First-principles data

According to HSE06, triclinic Mn16PtCr7O32 [P-1] has a volume per atom of 10.9 Å3/atom. According to HSE06+D3, β-PbO [Pbcm] has a ΔH_f of -1.04 eV atom⁻¹. Experimentally, it has a formation enthalpy of -52.07 kcal/mol (yellow, I). At the HSE06 level, tetragonal Sm2Bi2Ti3O12 [I4/mmm] shows a ΔH_f of -2.78 eV atom⁻¹. At the DD-r2SCANH level, tetragonal KNa2BN2 [I4/mmm] shows a computed energy gap of 4.63 eV. According to r²SCAN, hexagonal La2IrSi3 [P6/mmm] has a shear elastic modulus of 65 GPa and a Young's modulus of 161 GPa. At the r2SCAN+rVV10 level, monoclinic trizinc diantimonide [C2/m] shows a mass density of 5.91 g/cm3, an energy relative to competing phases of 23 meV per atom, an atomization energy per atom of 2.15 eV atom⁻¹ and a N(E_F) of 0.01 per eV per atom. Measurements on Zn3Sb2 (orthorhombic) find a density of 6.33 g/cm³. At the r2SCAN+rVV10 level, orthorhombic CaTb2Se4 [Pnma] (remark: 4f moments left out) shows a net spin moment of 0.00 μB/atom. According to HSE06+D3, monoclinic Ag2PbHgTe2Se2 [C2] has a computed smallest direct band-gap energy E_g,dir of 0.14 eV, a computed E_g (with SOC) of 0.00 eV, a mass density of 7.19 g/cm3 and an energy relative to competing phases of 164 meV per atom.